Calculated properties

HSE06+D3(BJ) predicts that indium monosulfide in Fm$\bar{3}$m has a calculated band gap of 0.00 eV. As measured, InS (orthorhombic, Pnnm) has a band gap of 1.9 eV.
DFT-HSE06 gives SnAlCaH in P3m1 a calculated band gap of 0.92 eV.
BEEF-vdW gives Na2CdPbO4 in I-42m a calculated band gap of 0.90 eV.
v2-sregTM gives CrPd4Au in Pmmm a calculated band gap of 0.00 eV.
TPSSh predicts that AlBP$_{2}$ in P$\bar{4}$m2 (at 8 GPa) has a calculated band gap of 1.05 eV.
DFT-HSE06 gives CaMgSn in P4/nmm a calculated band gap of 0.16 eV.
HISS predicts that SeO2 in P42/mbc has a calculated band gap of 5.86 eV.
DFT-HSE06 gives In$_{7}$As$_{6}$Sb in R3m a calculated band gap of 0.00 eV.